r²SCAN+rVV10 predicts that bis(cyclopentadienyl)ruthenium adsorbed on a full inhibitor layer of bis(dimethylamino)dimethylsilane (bound by SiMe2(NMe2)2 + H* → SiC4H12N* + C2H7N; 0.7 per nm²) on SiOCH model surface of methylated a-SiO2 (2.8 Si-CH3/nm², 1.4 OH/nm²) (A = 1.45 nm² per cell) (remark: one patch of a glass that a learned potential made; the slab may have a lower form) has a minimum H(molecule)–O(surface) distance of 2.43 angstrom, a precursor Ru height relative to the top of the undisturbed layer (highest heavy atom) of 0.3 angstrom and a net molecular charge in the adsorbed state (Bader partitioning) of 0.00 e.